Calculated properties

Compound & Symmetry & System & Method & Remark & Result & measured \\
\hline
WMoSeTe3 & P3m1 & -1% biaxial strain in the (0001) plane & GW (G₀W₀@PBEsol) & - & theoretical bandgap energy 1.02 eV & - \\
Hg$_4$SSe$_3$ & Pm, #6 & - & PBEsol & - & formation energy per atom -0.19 eV per atom & - \\
germanium oxide (GeO$_2$) & Pa-3, #205 & - & PBE & - & ρ$_{calc}$ 6.420 g/cm³; mean nearest-neighbour (NN) spacing 1.947 Å; lattice parameter a 4.766 Å; mean distance d$_{avg}$ of the 6 nearest atoms from the Ge site 1.947 Å & GeO2 (amorphous, glass): density = 3.65 g/cm³ \\
Ag$_4$In & P-6m2, #187 & - & PBEsol & without LO-TO splitting & highest optical phonon frequency at Γ 179 cm-1 & - \\
CaZn$_5$ & P6/mmm, #191 & - & r2SCAN & - & DOS within ~0.2 eV of E$_F$ 0.305 states/eV per atom & - \\
GaAl5P6 & P3m1 & - & LDA & - & hole effective mass (harmonic mean over directions) 0.328 m_0 & - \\
TiSSe & - & freestanding sheet, ε$_{yy}$ = +2.4%, other strain components zero, y in-plane and ⊥ shortest lattice vector & r2SCAN & doubtful: the gap is so narrow that the bands may be crossed or inverted & theoretical bandgap energy 0.03 eV & - \\
dolomite-type BaB2TiO6 & R-3 & - & PW91 & - & theoretical minimum direct band gap 2.455 eV & - \\
InGaP$_2$ & P3m1, #156 & (0001) biaxial strain, ε = -0.8% & GFN1-xTB (tight binding) & - & cell volume per atom 23.8 Å^3/atom & - \\
GaAlTe$_3$ & C2/m, #12 & - & PBE & - & d$_{avg}$ (Te site to first-shell neighbours) 2.769 Å & - \\
tetragonal calcium titanium trioxide perovskite & - & (001) biaxial strain, ε = +1% & PET-MAD-S 1.6 (machine-learned potential) & - & elastic strain energy 2.203 meV/atom; average in-plane stress (σ$_{xx}$ + σ$_{yy}$)/2 (tensile > 0) 3.112 GPa & - \\
Cd$_3$SeTe$_2$ & P3m1, #156 & +0.5% axial strain in the [1-100] direction & PBE & - & cell volume per atom 34.1 Å^3/atom & - \\